With HSE06 hybrid DFT, we obtain for a random substitutional alloy of ZnGe0.375Sn0.625As2 in I-42d, No. 122 a calculated band-gap energy of 0.85 eV.

Calculations on Lu replacing Hf adjacent to Sc replacing Hf in monoclinic hafnium oxide in P21/c, No. 14 with HSE06 hybrid DFT (remark: the host may rearrange around Lu_Hf–Sc_Hf(+2); shallow levels aren't counted) yield a most positive stable charge state of 2 e.

With r2SCAN meta-GGA, we obtain for a neutral Se monovacancy in monoclinic Cu3Ga2(SeO3)6 in P21/c, No. 14 (in the selenium-rich limit, 4e position at fractional coordinates 0.11, 0.69, 0.19) (remark: ends as another defect, in which one O atom has moved into the empty site) an E_f of 4.73 eV.

With r²SCAN+rVV10 with HSE06 band edges, we obtain for a S monovacancy in rhombohedral Bi2Se2S in R3m, No. 160 (optimal growth conditions for forming the defect) (remark: further charges may be stable) a defect formation energy at the valence band maximum (q = +2) of -0.85 eV, a defect formation energy at the valence band maximum (q = +1) of 0.15 eV and a defect formation energy at the valence band maximum (q = 0) of 0.94 eV.

Calculations on Mg on the Na site in hexagonal Na6MgS4 in P63mc, No. 186 (6c site at fractional coordinates (0.15, 0.85, 0), growth optimized for forming this defect) with r²SCAN with HSE06 band edges yield a defect formation energy at the valence band maximum (q = +1) of -2.45 eV, a defect formation energy at the valence band maximum (q = 0) of 1.04 eV and a defect formation energy at the valence band maximum (q = -1) of 5.21 eV.

With r2SCAN meta-GGA, we obtain for the (01-1) face of triclinic Nb3S5 in P1, No. 1 (top layer Nb, then 5 S) a WF of 3.58 eV.

With r2SCAN meta-GGA, we obtain for the (001) face of tetragonal AlV2O4 in I41/amd, No. 141 (top layer V2O4, then Al) a WF of 3.70 eV.

With HSE06 hybrid DFT, we obtain for the (201) face of monoclinic SrGe2F6 in C2/m, No. 12 (top layer F, then GeF2, from the bulk band edges) an E_vac − E_CBM of 2.02 eV.

With r²SCAN with HSE06 band edges, we obtain for C replacing O in zincospiroffite (Zn2Te3O8) (8f (0.24, 0.52, 0.46), growth conditions giving the lowest defect formation energy) (remark: further charges may be stable) a formation energy for E_F in the middle of the band gap of 5.67 eV.

With r2SCAN meta-GGA, we obtain for the (0001) face of hexagonal Nb5N6 in P63/mcm, No. 193 (top layer a half layer of Nb, then 3 N) a surface energy γ of 2.26 J/m^2.

Calculations on orthorhombic C7H6CuN4 in Cmcm, No. 63 with r²SCAN+rVV10 yield an exfoliation energy of 13.8 meV/Å², an E_exfoliation of 25 meV/atom, a monolayer E_vac − E_VBM of 5.00 eV and a monolayer electron affinity χ of 3.24 eV.

With r²SCAN with HSE06 band edges, we obtain for F on O's site in BaLu2O4 in Pnma (site 4c at 0.39 0.25 0.52) a (0/+1) thermodynamic transition level above the valence band edge of 4.67 eV and a (0/+1) thermodynamic transition level below the conduction band edge of 0.03 eV.